compound & space group & functional & remark & net moment [μB/atom] \\
\hline
CdAlGeAs3 & P-4, tetragonal & r2SCAN+rVV10 & - & 0.00 \\
YIn3O6 & P1, triclinic & DFT-r2SCAN & - & 0.00 \\
KTiTe2 & P2/c & DFT-r2SCAN & the magnetic order is undecided & 0.25 \\
Hg3As4O12Cl2 & R-3, rhombohedral & r2SCAN+rVV10 & - & 0.00 \\
Mn2WO7 & P-1, triclinic & r2SCAN+U+rVV10 & - & 0.00 \\
Rb2ZnSb2Te5 & C2/m & HSEsol & - & 0.00 \\
BaTeO2(SO4) & P2_1/c, monoclinic & DFT-r2SCAN & - & 0.00 \\
Fr4SnTe4 & I-42m & r2SCAN+rVV10 & - & 0.00 \\
KCuS & P63/mmc & r2SCAN+rVV10 & - & 0.00 \\
BaMnTaN3 & Cc, monoclinic & DFT-r2SCAN & - & 0.00 \\
NiN2O2F4 & P2_1/c, monoclinic & r2SCAN+rVV10 & - & 0.00 \\
Fe2As & Amm2, orthorhombic & DFT-r2SCAN & - & 0.00 \\
HfTe2 & P63mc & r2SCAN+rVV10 & - & 0.00 \\
Co7(CO3)(P2O7)3 & P-1 & r2SCAN+U & the magnetic order is undecided & 0.08 \\
BiVO4 & P2_1/m, monoclinic & DFT-r2SCAN & - & 0.00 \\
Bi2CuInO6 & C2/m & r2SCAN+rVV10 & - & 0.00 \\
β-Ca2SiO4 & P21/c & DFT-r2SCAN & - & 0.00 \\
AlCr4Se8 & F-43m, cubic & DFT-r2SCAN & - & 0.85 \\
NaBaP & P63/mmc & DFT-r2SCAN & - & 0.00 \\
Cu2RuWO6 & P-1 & DFT-r2SCAN & - & 0.05 \\
InBi2Te & P-3m1, trigonal & r2SCAN+rVV10 & - & 0.00 \\
ScMg3TiSb4 & Cmc2_1, orthorhombic & r2SCAN+rVV10 & - & 0.00 \\
Ca3ScAlSb4 & P4_1, tetragonal & DFT-r2SCAN & - & 0.00 \\
Ca2Mg4NiSe7 & R-3m & DFT-r2SCAN & - & 0.00 \\